{"compound": "sinoite (disilicon dinitride oxide)", "system": "interstitial H neighboring interstitial H, charge 0, atom: O with 2 Si at 1.62 Å, 2.3 Å from the defect", "method": "PBEsol ΔSCF on r2SCAN geometries", "remark": "such values missed their lab check", "O 1s binding energy shift with respect to the pristine bulk [eV]": -0.10}
{"compound": "4H-silicon carbide", "system": "C monovacancy neighboring a C monovacancy, at the h site of C and the k site of C, spin moment 1 μB in charge state +3 and 0 μB in charge state +2", "method": "DD-r2SCAN", "remark": "the pair isn't bound at some charges; one vibration describes it poorly; such barriers missed their lab check, and real ones can be far lower", "ΔE_b for hole capture, q = +2 (classical, from potential energy curves along the configuration coordinate) [eV]": 0.00, "hole capture barrier from Marcus theory (initial charge state +2) [eV]": 0.00}